Simulation summary

monoclinic MgO₄Te [No. 14] by HSE06 → calculated band gap E_g 3.35 eV
monoclinic BeN₄Si₂Zn [No. 7] by r²SCAN → mass density 4.16 g cm⁻³, energy relative to competing phases 30 meV/atom, energy of cohesion 5.36 eV/atom